Simulation summary

Compound; Space group; Case; Method; Remark; Result
thortveitite (Sc2Si2O7); C2/m; Nb substituting for Sc, 1 in 6; r2SCAN+rVV10; doubtful: it includes the strain energy of another functional's geometry; energy of substitution 4.84 eV
hexagonal LaRh6Ge3As; P-6m2; -; DFT-r2SCAN; -; "lattice parameter a 7.169 Å; cell length c 3.900 Å"
orthorhombic Ta3Mo; Pmma; point defect V_Ta^{×} (site 2 of 3), Mo-rich environment, 32 atoms per supercell; DFT-HSE06; doubtful: it includes the strain energy of another functional's geometry; defect formation enthalpy ΔH_f 3.38 eV
tetragonal Li2AcBS4; I-42m; (100) facet, d_slab = 9.5 Å; DFT-HSE06; -; electron affinity χ 3.73 eV
monoclinic Pd3Ag2Al; C2/m; -; DFT-HSE06; -; density of states N(E) averaged over approximately E_F ± 0.4 eV 0.210 states/eV per atom
ordered In0.5Ga0.5Se0.5Te0.5; -; point defect Bi_Se in a sheet, 1-in-9 replacement; DFT-r2SCAN; -; "computed max. energy gap near E_F 1.065 eV; computed energy gap between occupied and unoccupied states 0.000 eV"
L12 triiron aluminide; -; point defect Pd_Fe, Pd doping level: 4.17%; DFT-r2SCAN; -; "average bond length at the dopant site (12 nearest neighbors) 2.623 Å; ΔV/V (per-atom volumes) 1.234 %"
tetragonal Ca3Mg4Sc; P4/mmm; -; DFT-PBEsol; -; atomic volume 28.1 A^3/atom
rhombohedral ordered Sn0.0625Ge0.5625Si0.375; R3m; point defect V_Ge^{×} (site 7 of 9), 48-atom supercell, referenced to the pure elements; DFT-PBEsol; doubtful; defect formation enthalpy ΔH_f 2.23 eV
trigonal V2W7; P-3m1; (10-10) facet, d_slab = 11.4 Å; DFT-PBEsol; -; surface energy σ 3.76 J m⁻²
orthorhombic Cs2MnSe2; Ibam; point defect Sb_Se, 1-in-12 replacement; DFT-r2SCAN; not the ground state; "lattice parameter a 7.611 Å; b-axis lattice constant 14.60 Å; cell length c 6.819 Å; average bond length at the dopant site (2 nearest neighbors) 2.717 Å; ΔV/V (per-atom volumes) 1.687 %"
monoclinic Cu2ZrS3; C2/m; (110) facet, d_slab = 10.9 Å; r2SCAN+D3(BJ)-ATM; -; computed energy gap 0.94 eV